Computed values

Task: estimate the r2SCAN+rVV10 result for centrosymmetric orthorhombic (Pbcn) Hf0.75Zr0.25O2 with Ti dopants on 6.25% of the metal sites (zero external stress, random alloy modelled by one Hf23Zr7Ti2O64 SQS).
Answer: mean Bader charge of Ti 2.38 e, mean Bader charge of Hf 2.74 e, mean Bader charge of Zr 2.71 e and mean Bader charge of O -1.35 e